- hafnium diantimonide (P4/nmm, no. 129): r2SCAN Drude plasma frequency 4.22 eV, root-mean-square Fermi velocity 6.51 ×10⁵ m/s, ρ_0λ product 19.3 ×10⁻¹⁶ Ω m², minimum plasma frequency 2.21 eV, maximum plasma energy ħω_p 4.93 eV, resistivity scaling figure of merit ρλ for the best axis 14.7 ×10⁻¹⁶ Ω m²
- Ba2SrV2O8 (R-3m): r2SCAN E_above_hull 16 meV atom⁻¹, cohesive energy per atom 6.04 eV per atom, theoretical density 4.91 g/cm³